Simulation summary

Crystal & Case & Theory & Remark & Result \\
\hline
SiC (polytype 4H, P63mc) with 7.6×10²⁰ cm⁻³ of O impurities at 1.56% occupancy of the Si sublattice & periodic dopant array (neutral), hexagonal site, first shell 4 C, lattice not relaxed for doping (undoped r2SCAN), Cs point group at the site, without SOC & HSE06 on r²SCAN geometries & not checked against measurements; another form is close in energy, and other methods may prefer it; one dopant per cell can't show mixed charge states & number of free carriers per dopant in the host's bands 0.00 \\
Zn2SnO4 (P4122) with Si on 12.5% of the Sn sites (1.5×10²¹ cm⁻³) & periodic array of neutral dopants, at the undoped r2SCAN lattice, no spin-orbit coupling & HSE06 on r²SCAN geometries & not checked against measurements & number of free carriers per dopant in the host's bands 0.00; calculated band gap of the undoped host 3.226 eV \\
Y-substituted AlN (P63mc, Al-site dopant fraction 2.78%, dopant concentration 1.3×10²¹ cm⁻³) & neutral dopants in a periodic supercell, undoped r2SCAN lattice parameters, without SOC & HSE06 on r²SCAN geometries & not checked against measurements & number of free carriers per dopant in the host's bands 0.00; calculated band gap of the undoped host 5.582 eV \\
rutile GeO$_{2}$ (P42/mnm) with a 2.08% Hf fraction on the Ge sublattice (7.5×10²⁰ cm⁻³) & neutral dopants in a periodic supercell, undoped r2SCAN lattice parameters, without SOC & r²SCAN & not checked against measurements & number of free carriers per dopant in the host's bands 0.00 \\
2H-MoTe2 (P63/mmc) with S on 6.25% of the Te sites (1.6×10²¹ cm⁻³) & bulk layered crystal, periodic array of neutral dopants, at the undoped r2SCAN+rVV10 lattice, no spin-orbit coupling & TASK on r²SCAN+rVV10 geometries & not checked against measurements & number of free carriers per dopant in the host's bands 0.00 \\
2H-stacked MoS$_{2}$ (P63/mmc) in which osmium substitutes for 4.17% of the molybdenum atoms (impurity density 7.7×10²⁰ cm⁻³) & layered bulk, q = 0 dopants in a periodic supercell, cell fixed at the host r2SCAN+rVV10 lattice, dopant site mm2, spin-orbit coupling not included & LAK on r²SCAN+rVV10 geometries & not checked against measurements; one dopant per cell can't show mixed charge states & number of free carriers per dopant in the host's bands 0.00 \\
2H-MoS2 (P63/mmc) with Te on 6.25% of the S sites (2.3×10²¹ cm⁻³) & bulk layered crystal, periodic array of neutral dopants, at the undoped r2SCAN+rVV10 lattice, no spin-orbit coupling & r²SCAN on r²SCAN+rVV10 geometries & not checked against measurements & number of free carriers per dopant in the host's bands 0.00 \\
hexagonal MoSe$_{2}$ (2H, P63/mmc) with 6.25% O occupancy of the Se site (2.0×10²¹ O atoms/cm³) & neutral dopants periodically arranged in the layered bulk, cell fixed to the undoped r2SCAN+rVV10 one, spin-orbit interaction omitted & TASK on r²SCAN+rVV10 geometries & not checked against measurements & number of free carriers per dopant in the host's bands 0.00 \\
Te-substituted AlN (P63mc, N-site dopant fraction 2.78%, dopant concentration 1.3×10²¹ cm⁻³) & periodic charge-neutral dopants, lattice of the undoped crystal from r2SCAN, site point group m, no spin-orbit coupling & TASK on r²SCAN geometries & not checked against measurements; one dopant per cell can't show mixed charge states & number of free carriers per dopant in the host's bands 0.00 \\
β-phase Ga$_{2}$O$_{3}$ (C2/m) at a doping level of 3.2×10²¹ cm⁻³ (As substituting for 8.33% of the Ga atoms) & periodically repeated neutral dopants, site with 6 O neighbors and point symmetry m, r2SCAN lattice constants of the pristine host, no SOC & HSE06 on r²SCAN geometries & not checked against measurements; one dopant per cell can't show mixed charge states & number of free carriers per dopant in the host's bands 0.00 \\
rhombohedral InGaZnO$_{4}$ (R3m) with B substituting for 11.1% of the Ga (1.4×10²¹ dopants per cm³) & gallium and zinc occupying different crystal layers, neutral dopant superlattice, r2SCAN cell parameters of the undoped host, site symmetry m (C$_{s}$), SOC excluded & r²SCAN & not checked against measurements; another form is close in energy, and other methods may prefer it & number of free carriers per dopant in the host's bands 0.00 \\
1.3×10²¹ cm⁻³ O-doped SiC (polytype 4H, P63mc, C-site dopant fraction 2.78%) & r2SCAN cell dimensions of the dopant-free crystal, periodic neutral dopants, k site 4-fold coordinated by Si, local point group m, spin-orbit effects excluded & LAK on r²SCAN geometries & not checked against measurements; another form is close in energy, and other methods may prefer it; one dopant per cell can't show mixed charge states & number of free carriers per dopant in the host's bands 0.00 \\
Bi-substituted GaN (P63mc, N-site dopant fraction 6.25%, dopant concentration 2.7×10²¹ cm⁻³) & neutral dopants in a periodic supercell, undoped r2SCAN lattice parameters, without SOC & HSE06 on r²SCAN geometries & not checked against measurements & number of free carriers per dopant in the host's bands 0.00; calculated band gap of the undoped host 3.199 eV \\
SiC (polytype 4H, P63mc) with 7.6×10²⁰ cm⁻³ of Ti impurities at 1.56% occupancy of the C sublattice & r2SCAN cell dimensions of the dopant-free crystal, periodic neutral dopants, k site 4-fold coordinated by Si, local point group m, spin-orbit effects excluded & r²SCAN & not checked against measurements & number of free carriers per dopant in the host's bands 0.00 \\
GaAs (F-43m) with Sc on 1.56% of the Ga sites (3.4×10²⁰ cm⁻³) & periodic array of neutral dopants, at the undoped r2SCAN lattice, no spin-orbit coupling & r²SCAN & not checked against measurements & number of free carriers per dopant in the host's bands 0.00 \\
HfS$_{2}$ in space group P-3m1 doped to 6.2×10²⁰ cm⁻³ with V on the Hf sublattice (4.17% of sites) & neutral dopants periodically arranged in the layered bulk, cell fixed to the undoped r2SCAN+rVV10 one, spin-orbit interaction omitted & LAK on r²SCAN+rVV10 geometries & not checked against measurements; one dopant per cell can't show mixed charge states & number of free carriers per dopant in the host's bands 0.00 \\
SrTiO$_{3}$ in the cubic Pm-3m structure with 6.25% of the Ti atoms replaced by Ce (1.0×10²¹ cm⁻³) & neutral dopants in a periodic supercell, undoped r2SCAN lattice parameters, without SOC & LAK on r²SCAN geometries & not checked against measurements; forms that distort the whole host were lower & number of free carriers per dopant in the host's bands 0.00 \\
2H-WSe2 (P63/mmc) with S on 2.08% of the Se sites (6.7×10²⁰ cm⁻³) & bulk layered crystal, periodic array of neutral dopants, at the undoped r2SCAN+rVV10 lattice, no spin-orbit coupling & LAK on r²SCAN+rVV10 geometries & not checked against measurements & number of free carriers per dopant in the host's bands 0.00 \\
Bi-doped InSb (F-43m, 4.5×10²⁰ cm⁻³, 3.12% of Sb sites substituted) & regular array of uncharged dopant atoms, r2SCAN+rVV10-optimized cell of the undoped host, spin-orbit effects omitted & TASK on r²SCAN geometries & not checked against measurements & number of free carriers per dopant in the host's bands 0.00 \\
In-substituted GaN (P63mc, Ga-site dopant fraction 1.39%, dopant density 6.1×10²⁰ cm⁻³) & neutral dopants in a periodic supercell, undoped r2SCAN lattice parameters, without SOC & TASK on r²SCAN geometries & not checked against measurements & number of free carriers per dopant in the host's bands 0.00 \\
Sc-doped InP (F-43m, 3.1×10²⁰ cm⁻³, 1.56% of In sites substituted) & regular array of uncharged dopant atoms, r2SCAN+rVV10-optimized cell of the undoped host, spin-orbit effects omitted & TASK on r²SCAN geometries & not checked against measurements & number of free carriers per dopant in the host's bands 0.00 \\
β-Ga2O3 (C2/m) with P on 4.17% of the Ga sites (1.6×10²¹ cm⁻³) & periodic array of neutral dopants, site beside 4 O, at the undoped r2SCAN lattice, site symmetry m, no spin-orbit coupling & HSE06 on r²SCAN geometries & not checked against measurements; another form is close in energy, and other methods may prefer it; one dopant per cell can't show mixed charge states & number of free carriers per dopant in the host's bands 0.00 \\
MgZnO2 (Pmc21) with Mo on 12.5% of the Zn sites (2.6×10²¹ cm⁻³) & ordered alloy, periodic array of neutral dopants, at the undoped r2SCAN lattice, site symmetry m, no spin-orbit coupling & r²SCAN & not checked against measurements; the host is distorted throughout the cell; another form is close in energy, and other methods may prefer it; one dopant per cell can't show mixed charge states & number of free carriers per dopant in the host's bands 0.00 \\
heavily carbon-doped AlSb (F-43m, 1.1×10²¹ dopant atoms/cm³ on 6.25% of the aluminum sites) & regular array of uncharged dopant atoms, r2SCAN+rVV10-optimized cell of the undoped host, spin-orbit effects omitted & LAK on r²SCAN geometries & not checked against measurements; one dopant per cell can't show mixed charge states & number of free carriers per dopant in the host's bands 0.00 \\